HSE03 predicts that MnO (space group P-62m) has a net magnetic moment μ of 2.50 Bohr magnetons per atom. MS-B86bl predicts that the (010) surface of monoclinic CsHgFCl₂ (space group P2₁/m) (11.2 Å thick) (remark: doubtful: it includes the strain energy of another functional's geometry) has a surface energy σ of 0.03 J m-2. GGA-PBEsol predicts that tetragonal NaTaN₂ (space group I4̄2d) has a volume per atom of 15.6 Å3/atom. r²SCAN predicts that tetragonal Pb₃S₂Se (space group P4/mmm) has an a-axis length of 4.282 Å and a cell parameter along the c axis of 18.10 Å.